Q: What does r²SCAN+rVV10 give for a surface Ti atom (bonded to 5 O, and to Cl of the adsorbate; 1.6 Å below the adsorbate-free surface's top heavy atom) beside the adsorbed product of the step O-H* + TiCl4 → O-TiCl3* + HCl on hydroxylated anatase TiO2(001), with 4.7 terminal OH per nm² (coverage 0.78 per nm²) (remark: the real surface's full reconstruction is left out; the product may have lower forms)?
A: The shortest bond length Ti-O is 1.86 Å, the longest bond length Ti-O is 1.95 Å and the bond length Ti-Cl (to the adsorbate) is 2.67 Å.